DFT-PBEsol gives BiAsO4 [I41/a] (-0.5% biaxial strain in the (110) plane) a static permittivity of 28.7.
As measured, KNbO3 (Amm2) has a static permittivity of 700 (293 K, approximate value). r2SCAN+D3(BJ)-ATM predicts that rhombohedral KNbO3 [R3m] has a static permittivity of 37.1.
DFT (LDA) predicts that Al2AsSbO8 [Cmmm] has a static permittivity of 11.4.
DFT-PBEsol gives LiLa2AuO2Se2 [No. 115] (+0.8% biaxial strain in the (001) plane) (remark: doubtful) a static permittivity of 22.6.
DFT-PBEsol predicts that Cs2La2SSe3 [No. 156] (+0.75% biaxial strain in the (0001) plane) has a static permittivity of 12.9.
DFT-PBEsol gives SbNO [No. 9] (+1% biaxial strain in the (001) plane, other dimensions held) a static permittivity of 8.0.
DFT-r2SCAN gives KNaPH [P3m1] a static permittivity of 11.3.
DFT-r2SCAN gives Li2BaTiO4 [No. 121] (-0.75% uniaxial strain along [001]) a static permittivity of 11.1.
DFT (LDA) predicts that Al5P2AsN2 [No. 119] (at 6 GPa) has a static permittivity of 12.2.
DFT-PBEsol predicts that KAuC2 [No. 131] has a static permittivity of 9.6.
DFT-PBEsol predicts that Cs3KLi2P2 [No. 6] (+1.12% shear strain between [001] and [010]) (remark: doubtful) has a static permittivity of 15.7.
DFT-PBEsol gives BaGa2Se2Te2 [Cccm] (remark: doubtful) a static permittivity of 11.9.
DFT-PBEsol predicts that MgCN2 [No. 194] has a static permittivity of 8.4.
DFT-PBEsol predicts that K2LiSb [No. 216] (remark: doubtful) has a static permittivity of 15.1.
DFT-PBEsol gives BaLaAgS2Se [Cmcm] a static permittivity of 15.9.
r2SCAN+D3(BJ) gives KAl2BiO6 [No. 146] (at 8 GPa) (remark: doubtful) a static permittivity of 11.9.
DFT-PBEsol gives high-temperature tetragonal NbPO5 a static permittivity of 12.1.
DFT-PBEsol gives KI2 [R-3m] a static permittivity of 13.0.
DFT-PBEsol gives FrLiHgS2 [I-4m2] (remark: doubtful) a static permittivity of 13.8.
In experiments on AlNbO4 (C2/m), the static permittivity is 12 (ceramic, microwave frequency). DFT-PBEsol gives AlNbO4 [No. 119] (started as Imm2) a static permittivity of 23.0.
DFT-PBEsol gives Rb2HOBr [No. 11] (-1% uniaxial strain along [001]) a static permittivity of 6.5.
DFT-PBEsol predicts that AcY2Tl3Te6 [No. 12] (remark: doubtful) has a static permittivity of 22.1.
DFT-PBEsol predicts that MgCa2F6 [No. 162] has a static permittivity of 7.1.
DFT-PBEsol gives Fr2KInH2F4 [No. 139] a static permittivity of 10.4.